Computed values

r²SCAN run on orthorhombic AlGeMn₄ in Amm2, #38 finished: shear modulus = 65 GPa, Young's modulus = 158 GPa
r²SCAN run on Ba2Ru3O9 in I23 finished: shear modulus = 53 GPa, Young's modulus = 135 GPa
r²SCAN run on rhombohedral LaMoN₃ in R3c, #161 finished: shear modulus = 49 GPa, Young's modulus = 132 GPa
r²SCAN run on rhombohedral CrFe₉Mn₆Ti₆Zr₂ in R3̄m, #166 finished: shear modulus = 84 GPa, Young's modulus = 203 GPa
r²SCAN run on orthorhombic perovskite GdO₃Ru finished: shear modulus = 75 GPa, Young's modulus = 199 GPa
PBEsol run on cubic Al₂CMn₃ in P4₁32, #213 finished: shear modulus = 108 GPa, Young's modulus = 275 GPa
r²SCAN run on tetragonal O₂Ta₃ in P4/mmm, #123 finished: shear modulus = 123 GPa, Young's modulus = 315 GPa
r²SCAN run on Ta2NbFe4Al in P4/mmm finished: shear modulus = 91 GPa, Young's modulus = 234 GPa
r²SCAN run on tetragonal ordered Fe₂AlGe₀.₅Si₀.₅ in P4/mmm, #123 finished: shear modulus = 132 GPa, Young's modulus = 331 GPa
r²SCAN run on tetragonal AcFeGe₂Ni in I4̄m2, #119 finished: shear modulus = 46 GPa, Young's modulus = 118 GPa
r2SCAN+rVV10 run on RbInTe2 in C2/c finished: shear modulus = 5 GPa, Young's modulus = 14 GPa
r²SCAN run on orthorhombic CFe₇Ta in Cmmm, #65 finished: shear modulus = 81 GPa, Young's modulus = 210 GPa
r²SCAN run on cubic ordered Hf₀.₅Zr₀.₅Fe₂ in F4̄3m, #216 finished: shear modulus = 90 GPa, Young's modulus = 224 GPa
r²SCAN run on Rb3Ba5Ni4Ir4O24 in P-6m2 finished: shear modulus = 41 GPa, Young's modulus = 109 GPa
r2SCAN+U+rVV10 run on triclinic CuNi₉O₁₀ in P1̄, #2 finished: shear modulus = 93 GPa, Young's modulus = 244 GPa
r²SCAN run on Re9Ge in Amm2 finished: shear modulus = 124 GPa, Young's modulus = 335 GPa
r²SCAN run on BiVO4 in Cc finished: shear modulus = 26 GPa, Young's modulus = 68 GPa
r²SCAN run on hexagonal LiNO₃ in P6₃22, #182 finished: shear modulus = 15 GPa, Young's modulus = 41 GPa
r2SCAN+U run on tetragonal F₆MnV₂ in P4₂/mnm, #136 finished: shear modulus = 30 GPa, Young's modulus = 82 GPa
r²SCAN run on triclinic BaNO₅YZr₂ in P1, #1 finished: shear modulus = 77 GPa, Young's modulus = 198 GPa
r2SCAN+U run on rhombohedral Ba₄Mo₂O₁₂Tc in R3̄m, #166 finished: shear modulus = 61 GPa, Young's modulus = 156 GPa
r²SCAN run on rhombohedral Li₂NbO₃ in R3̄c, #167 finished: shear modulus = 91 GPa, Young's modulus = 228 GPa
r2SCAN+rVV10 run on tetragonal ordered Hg₀.₅Cd₀.₅S in P4̄m2, #115 finished: shear modulus = 14 GPa, Young's modulus = 40 GPa
r²SCAN run on Na2ZnBe2O4 in Cm finished: shear modulus = 25 GPa, Young's modulus = 65 GPa
r²SCAN run on rhombohedral B₆Er₂Mn₃Mo₄ in R3̄m, #166 finished: shear modulus = 123 GPa, Young's modulus = 290 GPa
r²SCAN run on hexagonal C₂SbZr₃ in P6₃/mmc, #194 finished: shear modulus = 85 GPa, Young's modulus = 218 GPa
r²SCAN run on CuMg4O5 in I4/mmm finished: shear modulus = 115 GPa, Young's modulus = 283 GPa
r²SCAN run on B₂CaO₄-I finished: shear modulus = 41 GPa, Young's modulus = 106 GPa
r²SCAN run on monoclinic AgSnF₅·H₂O in Pc, #7 finished: shear modulus = 12 GPa, Young's modulus = 30 GPa
PBEsol run on tetragonal FeMn₂S₃ in P4/nmm, #129 finished: shear modulus = 34 GPa, Young's modulus = 81 GPa
r2SCAN+rVV10 run on orthorhombic AsHLi₄ in Cmc2₁, #36 finished: shear modulus = 37 GPa, Young's modulus = 83 GPa
r²SCAN run on ThTiO4 in I41/a finished: shear modulus = 45 GPa, Young's modulus = 125 GPa